First-principles data

According to PET-OMat-S (machine-learned potential), CaMg$_5$Zn$_2$ in Immm, orthorhombic (remark: doubtful: it relaxed to a cell whose proportions differ from the given one's by over 8%) has an elastic Debye temperature of 300.3 K.

At the DFT-r2SCAN level, Rh$_2$PdSb in I4/mmm, tetragonal shows a density of states within about 0.4 eV of the Fermi level of 0.907 states/eV per atom.

At the DFT-PBEsol level, neutral antisite vanadium on the aluminum sublattice in VMoMnFeAl in R3m, rhombohedral (35-atom cell, chemical potentials of the pure elements) shows a formation energy of 1.02 eV.

According to WC, RbSrCl2Br in P4/mbm has a computed smallest direct gap of 4.567 eV.

According to DFT-PBEsol, LiTlZnSe$_2$ in C2/m, monoclinic has a computed band gap of 1.29 eV.

According to DFT-HSE06, ZnSnAsSb in I2$_1$2$_1$2$_1$, orthorhombic (remark: doubtful) has a computed widest gap near the Fermi level of 0.338 eV and a computed gap between filled and empty levels of 0.338 eV.

At the r2SCAN+rVV10 level, $\mathrm{O_{F}}$ in LuF$_3$ in Pm$\bar{3}$m, cubic (1 in every 24 substituted) shows a substitution energy of 4.49 eV.

According to DFT-r2SCAN, $\mathrm{Ni_{V}}$ in AlB2-type VB$_2$ in P6/mmm, hexagonal (1 in every 8 substituted) has a density of states within about 0.4 eV of the Fermi level of 0.373 states/eV per atom.

At the PBEsol+D4 level, the rock-salt AmP (110) surface (11.9 Å thick film) shows a net magnetic moment of 3.00 μB/atom.

At the HSEsol level, the (010) surface of HgSnS in P21/m (9.9 Å film) shows a computed smallest direct gap of 0.632 eV.

At the DFT-HSE06 level, the (001) surface of Pd5AuAl6 in P2/m (13.0 Å film) shows a computed band gap of 0.00 eV.

According to DFT-PBEsol, RbCuF$_3$ in Cmmm, orthorhombic has a density of states within about 0.4 eV of the Fermi level of 0.297 states/eV per atom.

According to HSEsol, $\mathrm{Li_{i}}^{×}$ in NaAcTe$_2$ in R$\bar{3}$m, rhombohedral (supercell size: 28 atoms) has a computed widest gap near the Fermi level of 2.014 eV and a largest spin moment on one atom of 0.087 μB.

At the r2SCAN+SOC level, the (100) surface of LaCuS2 in Pnma (21.5 Å film) shows an ionization energy of 5.18 eV.

At the DFT-PBEsol level, $\mathrm{Fe_{Cu}}$ in La$_2$Cu$_2$O$_5$ in Pbam, orthorhombic (1 in every 8 substituted) (remark: doubtful) shows a substitution energy of -1.16 eV.

According to HISS, a (100) thin film of AgCu$_4$Al$_2$ (thickness: approx. 8 Å, indexing: ordered cell, substitution: Ni for outermost Ag) has a density of states within about 0.2 eV of the Fermi level of 0.280 states/eV per atom.

According to DFT-r2SCAN, the (001) surface of TaTi2O6 in P42/mnm (13.4 Å film) has a mean distance to the nearest neighbour of 1.933 Å, a distance between the film's outermost nuclei of 11.91 Å and a shortest distance between two atoms of 1.876 Å.

At the DFT-PBEsol level, RuRh2Ga3 in P-3m1 shows a formation energy of -0.62 eV/atom.

At the DFT-HSE06 level, the Rb$_4$GaI$_5$ (100) surface in I4, tetragonal (11.2 Å thick film) shows an ionization energy of 5.49 eV.

According to DFT-r2SCAN, Pd$_{10}$ZnAg in C2/m, monoclinic has a volume of 15.0 Å³/atom.

According to DFT-r2SCAN, the Nb$_5$Bi (100) surface in Cmmm, orthorhombic (6.9 Å thick film) has a mean distance to the nearest neighbour of 2.849 Å, a distance between the film's outermost nuclei of 4.887 Å and a shortest distance between two atoms of 2.805 Å.

At the DFT-r2SCAN level, $\mathrm{Ge_{Sb}}$ in Ca$_2$Sb$_2$O$_7$ in Fd$\bar{3}$m, cubic (1 in every 8 substituted) shows a lattice constant a of 10.29 Å, a mean distance from the doped site to its 6 nearest neighbours of 1.914 Å and a change in volume per atom of -1.467 %.

At the vdW-DF3-opt2 level, the Nb$_5$Al$_3$ (101) surface in I4/mcm, tetragonal (4.5 Å thick film) shows a work function of 4.17 eV.

At the DFT-PBEsol level, MgPd2Cu in I4/mmm shows a density of states within about 0.4 eV of the Fermi level of 0.245 states/eV per atom.